First-principles data

Q: What does the study of doping limits (r²SCAN, against HSE06's band edges) give for Ga7AlSb8 in F-43m?
A: The n-type dopability limit below the conduction-band minimum (CBM) is -0.27 eV and the p-type dopability limit above the valence band edge is -0.77 eV.

Task: estimate the r2SCAN result for Cu2Ni15Y2(12-32) in R-3m, No. 166.
Answer: surface energy σ 2.1 J/m²

Q: What does r²SCAN+rVV10 give for AcNbO4 in I41/a?
A: The shear elastic modulus is 32 GPa and the E-modulus is 88 GPa.

Q: What does HSE06 give for Ag7CuCr8Hf8S32 in Fmm2?
A: The enthalpy of formation is -1.2 eV per atom.